Computed values

| Formula | Symmetry | Case | Theory | Result |
|---|---|---|---|---|
| TiHfGeSi$_{3}$ | C2 | -1% uniaxial strain along [100] | PBEsol | largest Ge–ligand distance in the first coordination shell 3.315 Å; mean transverse normal strain 0.174 % |
| GeSiO$_{4}$ | Cmmm | +1.2% uniaxial strain along [001] | PBEsol | largest Ge–ligand distance in the first coordination shell 1.915 Å; mean transverse normal strain -0.380 % |
| GeSi$_{2}$O$_{6}$ | C2 | +2.4% biaxial strain in the (001) plane | PBE | largest Ge–ligand distance in the first coordination shell 1.755 Å; perpendicular strain ε$_{⊥}$ along the (001) normal -0.904 % |
| Ni$_{2}$GeSi | Pmn2$_{1}$ | +1% biaxial strain in the (010) plane | PBE | largest Ge–ligand distance in the first coordination shell 2.791 Å; perpendicular strain ε$_{⊥}$ along the (010) normal -0.900 % |
| SnGe$_{3}$SSe$_{3}$ | Pm | at 2 GPa | rev-vdW-DF2 | largest Ge–ligand distance in the first coordination shell 2.643 Å; volume strain ε$_{V}$ -5.488 % |
| PtPdGeSi | Pm | at 2.5 GPa | PBEsol | largest Ge–ligand distance in the first coordination shell 2.905 Å; volume strain ε$_{V}$ -1.440 % |
| MnGeS$_{2}$ | C2/m | -0.5% biaxial strain in the (001) plane | PBE | largest Ge–ligand distance in the first coordination shell 2.712 Å; perpendicular strain ε$_{⊥}$ along the (001) normal 0.427 % |
| GeSi2N4 | P21/m | +2% uniaxial strain along [010] | PBEsol | largest Ge–ligand distance in the first coordination shell 1.852 Å; mean transverse normal strain -0.392 % |